Calculated properties

- BaSrO2 [R-3m]: diffusion Monte Carlo on cohesion (with LDA's fixed nodes) atomisation energy per atom calculated with diffusion QMC 5.08 eV per atom
- β-Si3N4: diffusion Monte Carlo on cohesion (with LDA's fixed nodes) atomisation energy per atom calculated with diffusion QMC 6.10 eV per atom [observed: Si3N4 (α, P31c): cohesive energy = 3993.2 kJ/mol]
- Ba(H2Se)(SeH)2 [Pmc21]: diffusion Monte Carlo on cohesion (with LDA's fixed nodes) atomisation energy per atom calculated with diffusion QMC 3.04 eV per atom
- Sr3(BO3)P [P63/mmc]: diffusion Monte Carlo on cohesion (with LDA's fixed nodes) atomisation energy per atom calculated with diffusion QMC 5.39 eV per atom
- Sr4Al6O12S [I-43m]: diffusion Monte Carlo on cohesion (with LDA's fixed nodes) atomisation energy per atom calculated with diffusion QMC 6.09 eV per atom
- AsS2 [P21]: diffusion Monte Carlo on cohesion (with LDA's fixed nodes) atomisation energy per atom calculated with diffusion QMC 2.97 eV per atom
- MgSb2Te4 [R-3m]: diffusion Monte Carlo on cohesion (with LDA's fixed nodes) atomisation energy per atom calculated with diffusion QMC 2.777 eV per atom
- SrCa2N2 [P-3m1]: diffusion Monte Carlo on cohesion (with LDA's fixed nodes) atomisation energy per atom calculated with diffusion QMC 3.76 eV per atom
- KBBr3 [P21/c]: diffusion Monte Carlo on cohesion (with LDA's fixed nodes) atomisation energy per atom calculated with diffusion QMC 3.38 eV per atom
- SrS3 [Aea2]: diffusion Monte Carlo on cohesion (with LDA's fixed nodes) atomisation energy per atom calculated with diffusion QMC 3.79 eV per atom
- ZnBe3Se4 [P-43m]: diffusion Monte Carlo on cohesion (with LDA's fixed nodes) atomisation energy per atom calculated with diffusion QMC 3.58 eV per atom
- SrZrF6 [Cmme]: diffusion Monte Carlo on cohesion (with LDA's fixed nodes) atomisation energy per atom calculated with diffusion QMC 5.792 eV per atom
- Sr2H3I [P-3m1]: diffusion Monte Carlo on cohesion (with LDA's fixed nodes) atomisation energy per atom calculated with diffusion QMC 3.02 eV per atom
- LiSrAsO4 [P61]: diffusion Monte Carlo on cohesion (with LDA's fixed nodes) atomisation energy per atom calculated with diffusion QMC 4.88 eV per atom
- Be2SeS [R3m]: diffusion Monte Carlo on cohesion (with LDA's fixed nodes) atomisation energy per atom calculated with diffusion QMC 4.15 eV per atom
- SrCaAl4O8 [Imm2]: diffusion Monte Carlo on cohesion (with LDA's fixed nodes) atomisation energy per atom calculated with diffusion QMC 6.25 eV per atom
- CaAlSiN3 [Cc]: diffusion Monte Carlo on cohesion (with LDA's fixed nodes) atomisation energy per atom calculated with diffusion QMC 5.613 eV per atom
- (ClOF2)(PF6) [Pna21]: diffusion Monte Carlo on cohesion (with LDA's fixed nodes) atomisation energy per atom calculated with diffusion QMC 2.99 eV per atom
- Li2SrSiSe4 [I-42m]: diffusion Monte Carlo on cohesion (with LDA's fixed nodes) atomisation energy per atom calculated with diffusion QMC 3.92 eV per atom
- AlPO4 [P21]: diffusion Monte Carlo on cohesion (with LDA's fixed nodes) atomisation energy per atom calculated with diffusion QMC 5.90 eV per atom
- forsterite (Mg2SiO4) [Pnma]: diffusion Monte Carlo on cohesion (with LDA's fixed nodes) atomisation energy per atom calculated with diffusion QMC 5.82 eV per atom
- Li2Te [P63/mmc]: diffusion Monte Carlo on cohesion (with LDA's fixed nodes) atomisation energy per atom calculated with diffusion QMC 3.00 eV per atom [observed: Li2Te (Fm-3m): cohesive energy = 2.97 eV per atom (heats of formation)]
- BaSr2O3 [P-3m1]: diffusion Monte Carlo on cohesion (with LDA's fixed nodes) atomisation energy per atom calculated with diffusion QMC 5.14 eV per atom
- α-Al2O3 [R-3c]: diffusion Monte Carlo on cohesion (with LDA's fixed nodes) atomisation energy per atom calculated with diffusion QMC 6.44 eV per atom [observed: cohesive energy = 731 kcal/mol (corundum)]
- γ-LiAlSiO4: diffusion Monte Carlo on cohesion (with LDA's fixed nodes) atomisation energy per atom calculated with diffusion QMC 6.06 eV per atom
- kalsilite (KAlSiO4) [P63]: diffusion Monte Carlo on cohesion (with LDA's fixed nodes) atomisation energy per atom calculated with diffusion QMC 5.962 eV per atom
- Ca2SiS4 [Pnma]: diffusion Monte Carlo on cohesion (with LDA's fixed nodes) atomisation energy per atom calculated with diffusion QMC 4.736 eV per atom
- TeSe2 [C2]: diffusion Monte Carlo on cohesion (with LDA's fixed nodes) atomisation energy per atom calculated with diffusion QMC 2.382 eV per atom
- AsSe2 [C2]: diffusion Monte Carlo on cohesion (with LDA's fixed nodes) atomisation energy per atom calculated with diffusion QMC 2.69 eV per atom
- α-TeO2 [P41212]: diffusion Monte Carlo on cohesion (with LDA's fixed nodes) atomisation energy per atom calculated with diffusion QMC 3.51 eV per atom [observed: cohesive energy = 241.8 kcal/mol, or 3.495 eV per atom]
- tetragonal SrC2 [I4/mmm]: diffusion Monte Carlo on cohesion (with LDA's fixed nodes) atomisation energy per atom calculated with diffusion QMC 5.79 eV per atom
- SbTeBr [P3m1]: diffusion Monte Carlo on cohesion (with LDA's fixed nodes) atomisation energy per atom calculated with diffusion QMC 2.50 eV per atom